First-principles data

Formula & Space group & Functional & Result \\
\hline
MgAgAu & Cmcm & DFT-r2SCAN & interband ε2 (3 eV) 5.6; interband ε2 (5 eV) 3.8 \\
Ba6SrIn2 & No. 12 & DFT-r2SCAN & mean Bader charge (Ba) 0.48 e; mean Bader charge (Sr) 1.15 e; mean Bader charge (In) -2.01 e \\
AlOBr & Pca21 & r2SCAN+rVV10 & electron mass within layers 0.41 m_e; electron density of states mass 0.41 m_e; effective density of conduction states at 300 K 6.5e+18 per cm³; distance to the next conduction band 2.45 eV; hole mass 1.5 m_e; hole mass within layers 1.1 m_e \\
CaAu2Zn2Ga & P-3m1 & DFT-r2SCAN & shear modulus 18.9 GPa; Young's modulus 52.0 GPa; Poisson ratio 0.38; density 9.21 g/cm³; hydrostatic bulk modulus 62.3 GPa; universal anisotropy index 1.3 \\